According to r²SCAN, AgPdO(AsO4) in C2/c has a cell volume per atom of 12.3 Å³ per atom.
According to r²SCAN, Ba3Ir2NbO9 in P63/mmc has a cell volume per atom of 13.7 Å³ per atom.
At the r²SCAN level, PdGeSe in P21/c shows a cell volume per atom of 19.3 Å³ per atom.
According to r²SCAN, Mg8PdZn3 in P2 has a cell volume per atom of 19.1 Å³ per atom.
According to r²SCAN+rVV10, FeInO in P4/mmm has a cell volume per atom of 16.7 Å³ per atom.
According to r²SCAN+rVV10, Tl2AgCuCl4 in I-42m has a cell volume per atom of 23.8 Å³ per atom.
According to r²SCAN+rVV10, Y4Bi3 in I-43d has a cell volume per atom of 29.3 Å³ per atom.
At the r²SCAN level, SrNiIrZn in R3m shows a cell volume per atom of 20.2 Å³ per atom.
At the r²SCAN+U+rVV10 level, TlAgMn2Br6 in C2/c shows a cell volume per atom of 31.7 Å³ per atom.
At the r²SCAN+rVV10 level, C12H10Cl2HgN2 in P-1 shows a cell volume per atom of 11.1 Å³ per atom.
According to r²SCAN, Li2CaCdSb2 in Pmc21 has a cell volume per atom of 24.7 Å³ per atom.
According to r²SCAN, CaY2Mg in P4mm has a cell volume per atom of 32.8 Å³ per atom.
At the r²SCAN+rVV10 level, TlAg2AuBr8 in P-1 shows a cell volume per atom of 29.5 Å³ per atom.
According to r²SCAN+rVV10, GdPuCl6 in C2 has a cell volume per atom of 31.2 Å³ per atom.
According to r²SCAN, CsTlZnF4 in P21/m has a cell volume per atom of 20.0 Å³ per atom.
According to r²SCAN, Ba2Be2O(BO3)2 in P-6c2 has a cell volume per atom of 12.4 Å³ per atom.
At the r²SCAN level, Pt5Cu5B2 in F-43m shows a cell volume per atom of 12.4 Å³ per atom.
At the r²SCAN level, TiCoSi in P-62m shows a cell volume per atom of 12.8 Å³ per atom.
At the r²SCAN+rVV10 level, Pb5S2Br6 in C2/m shows a cell volume per atom of 31.1 Å³ per atom.
According to r²SCAN, Sc2ZrZn2 in Cmcm has a cell volume per atom of 19.5 Å³ per atom.
According to r²SCAN+rVV10, KTl2Sb in Cmcm has a cell volume per atom of 33.7 Å³ per atom.
According to r²SCAN+U, NiSc2B4O10 in P21/c has a cell volume per atom of 8.3 Å³ per atom.
According to r²SCAN, ZrRhAs in F-43m has a cell volume per atom of 18.7 Å³ per atom.
At the r²SCAN level, LaCo2Ga2 in I4/mmm shows a cell volume per atom of 17.8 Å³ per atom.